Computed values

cubic Cu (space group Fm-3m), P in an interstitial position, lowest-energy site, P referenced to gas-phase P2 by RPBE on rescaled r²SCAN geometries (remark: not checked against measurements) -> solution energy E_sol excluding zero-point energy 1.46 eV, dissolution energy with r2SCAN zero-point correction 1.50 eV
Nb (space group Im-3m), Cu on Nb's site by PBEsol on r²SCAN geometries (remark: not checked against measurements) -> dissolution energy of Cu, referenced to bulk Cu 0.39 eV
Li_i in amorphous Si4O5N2, for q = 0, averaged over cells with only the lowest-energy site of each counted by DFT-r2SCAN (remark: not checked against measurements; a learned potential made the glass; charge or spin leaves the guest in some cells) -> E_sol (ref. bulk Li) -1.07 eV, E_sol vs. isolated Li atom -2.64 eV
extra Cu atom in porous organosilicate glass (SiCOH) with two methyl groups to three Si, for q = 0, averaged over cells with only the lowest-energy site of each counted by DFT-r2SCAN (remark: not checked against measurements; the glass is a bond-switching model) -> E_sol (ref. bulk Cu) 3.48 eV, E_sol vs. isolated Cu atom -0.42 eV
hexagonal Ti2AlC (space group P63/mmc), oxygen trapped by the aluminum vacancy, O uptake from H2O with H2 evolution, at a site bordered by 3 Ti, counting the cost of creating the vacancy by moving one Al to its elemental phase by DFT-r2SCAN (remark: not checked against measurements) -> solution energy E_sol excluding zero-point energy 0.96 eV, dissolution energy including zero-point vibrational energy 0.73 eV
vitreous MgSiO3, one H2 molecule, lowest-energy site in one cell, centered 2.45 Å from the nearest atom of the pristine glass, shortest contact H–Mg 2.43 Å by PBE0-D3(BJ) on r²SCAN+rVV10 geometries (remark: not checked against measurements; a learned potential made the glass) -> solution energy E_sol (gas-phase reference, negative = bound) -0.17 eV
hydrogenated amorphous silicon carbonitride (SiCN:H) with 21% H (modelled as Si46N32C26H28), one HF molecule, at one cell's lowest site, centred 2.22 Å from the nearest atom of the undisturbed glass, closest contact H to N 1.60 Å by rev-vdW-DF2 on r²SCAN+rVV10 geometries (remark: not checked against measurements; the glass is a bond-switching model; for the intact gas, which may also react with the glass) -> solution energy E_sol (gas-phase reference, negative = bound) -0.72 eV
orthorhombic NiSi (space group Pnma), In in an interstitial position by optB86b-vdW on r²SCAN geometries (remark: not checked against measurements; it pushes an atom of Ni off its site) -> dissolution energy of In, referenced to bulk In 3.78 eV
phosphorus-doped oxide (PSG) with 1 P per 8 Si (Si32P4O74 cell), one NO molecule, energetically preferred site in one glass model, centered 3.12 Å from the nearest atom of the unperturbed network, closest approach O–O at 3.08 Å by r²SCAN on r²SCAN+rVV10 geometries (remark: not checked against measurements; the glass is a bond-switching model; the search can miss sites where the gas takes an electron or reacts) -> solution energy E_sol (gas-phase reference, negative = bound) -0.16 eV
Zn_i in Si-rich a-SiN:H with 13 at.% H, defect charge +1, E_F at mid-gap, mean over cells (lowest-energy site in each) by DFT-r2SCAN (remark: not checked against measurements; the glass is a bond-switching model) -> E_sol (ref. bulk Zn) 2.21 eV, E_sol vs. isolated Zn atom 0.73 eV
Si44N62H26 model of a-SiN:H with 20% hydrogen content, one NO molecule, lowest-energy site in one cell, centered 2.2 Å from the nearest atom of the pristine glass, shortest contact N–H 2.25 Å by rev-vdW-DF2 on r²SCAN+rVV10 geometries (remark: not checked against measurements; the glass is a bond-switching model; the search can miss sites where the gas takes an electron or reacts) -> solution energy E_sol (gas-phase reference, negative = bound) -0.09 eV
orthorhombic Mo2C (space group Pbcn), Cu in an interstitial position by DFT-r2SCAN (remark: not checked against measurements) -> dissolution energy of Cu, referenced to bulk Cu 3.86 eV